Computed values

hybrid DFT (HSE06) gives Se incorporated on the S sublattice (Se_S) in tetragonal ZnHg2STe2 in No. 119 (1/5 substitution) a substitutional energy of -0.21 eV.

DFT-LDA gives Ir incorporated on the Sr sublattice (Ir_Sr) in infinite-layer CuSrO2 in No. 123 (1/8 substitution) (remark: doubtful: it includes the strain energy of another functional's geometry) a substitutional energy of 6.73 eV.

r2SCAN-L predicts that Ge incorporated on the Al sublattice (Ge_Al) in hexagonal Zr5Al3N (zirconium aluminum nitride) in No. 193 (1/12 substitution) (remark: doubtful: it includes the strain energy of another functional's geometry) has a substitutional energy of -1.00 eV.

DFT (r2SCAN) gives Tl incorporated on the In sublattice (Tl_In) (site 2 of 2) in trigonal KInBr3 (potassium indium bromide) in No. 147 (1/8 substitution) a substitutional energy of 0.91 eV.

DFT (r2SCAN) gives Al substituting for Au in TiAu2 in I4/mmm (1 in 18) a substitutional energy of 0.63 eV.

DFT (r2SCAN) predicts that As incorporated on the Al sublattice (As_Al) (13-fold site) in cubic intermetallic Ti6Ir7Al16 in No. 225 (1/16 substitution) has a substitutional energy of 1.46 eV.

r2SCAN+rVV10 predicts that Fe incorporated on the Co sublattice (Fe_Co) (next to 5 Si and 3 V) in rhombohedral VCo2Si3 (vanadium cobalt silicide) in No. 160 (1/8 substitution) has a substitutional energy of 0.85 eV.

r2SCAN+rVV10 gives Sn incorporated on the Al sublattice (Sn_Al) in tetragonal CuZn2AlTe4 (copper zinc aluminum telluride) in No. 121 (1/5 substitution) a substitutional energy of 1.71 eV.

optPBE-vdW gives Pd substituting for Au (site 1 of 3) in PtAu3 in Pmm2 (1 in 24) a substitutional energy of -0.25 eV.

vdW-DF-cx predicts that Mo substituting for Zr (next to 3 Si and 4 Zn) in Zr2ZnSi in C2 (1 in 14) (remark: doubtful: it includes the strain energy of another functional's geometry) has a substitutional energy of 1.35 eV.

optPBE-vdW gives Si incorporated on the Ga sublattice (Si_Ga) in tetragonal intermetallic TaV2Ga in No. 123 (1/8 substitution) (remark: doubtful: it includes the strain energy of another functional's geometry) a substitutional energy of -0.52 eV.

rev-vdW-DF2 predicts that S incorporated on the Se sublattice (S_Se) in 2H-niobium diselenide (1/16 substitution) has a substitutional energy of -0.56 eV.

DFT (PBEsol) gives Ta incorporated on the Zr sublattice (Ta_Zr) in trigonal Nb2ZrCN2 in No. 164 (1/4 substitution) a substitutional energy of 1.77 eV.

MACE-MPA-0 (machine-learned potential) gives Ag incorporated on the Ir sublattice (Ag_Ir) in tetragonal Ca3Ir4Si4 (calcium iridium silicide) in No. 121 (1/12 substitution) a substitutional energy of 1.96 eV.

hybrid DFT (HSE06) gives N substituting for O in Cs4PtO4 in I4/m (1 in 16) (remark: doubtful: the cell isn't fully relaxed) a substitutional energy of 3.92 eV.

PET-OMat-S (machine-learned potential) predicts that In incorporated on the Au sublattice (In_Au) in cubic BaAuGe (barium gold germanide) in No. 198 (1/8 substitution) has a substitutional energy of 0.73 eV.

hybrid DFT (HSE06) gives Pt incorporated on the Cu sublattice (Pt_Cu) in orthorhombic intermetallic Pd5CuIn2 in No. 55 (1/4 substitution) a substitutional energy of 0.21 eV.

hybrid DFT (HSE06) predicts that Nb incorporated on the Sn sublattice (Nb_Sn) in tetragonal AgInSnTe4 (silver indium tin telluride) in No. 82 (1/5 substitution) (remark: doubtful: it includes the strain energy of another functional's geometry) has a substitutional energy of 0.49 eV.

hybrid DFT (HSE06) predicts that Na incorporated on the Sn sublattice (Na_Sn) in rhombohedral SnSb2Te4 in No. 166 (1/4 substitution) (remark: doubtful: it includes the strain energy of another functional's geometry) has a substitutional energy of -0.95 eV.

DFT (r2SCAN) predicts that V substituting for Ta in Ta3Sn in Pm-3n (1 in 24) has a substitutional energy of 0.12 eV.

hybrid DFT (HSE06) gives Cu substituting for Zn in SrPt2ZnIn in I-4m2 (1 in 5) a substitutional energy of 0.59 eV.

hybrid DFT (HSE06) predicts that N substituting for Te (site 2 of 2) in mitrofanovite Pt3Te4 in R-3m (1 in 16) has a substitutional energy of 4.25 eV.

hybrid DFT (HSE06) gives Sn incorporated on the Mg sublattice (Sn_Mg) in double perovskite La2MgGeO6 (1/4 substitution) a substitutional energy of 6.89 eV.

DFT-LDA gives Pd substituting for Ru (site 1 of 2) in Ru3Rh2CoAl6 in C2/m (1 in 6) (remark: doubtful: it includes the strain energy of another functional's geometry) a substitutional energy of -0.79 eV.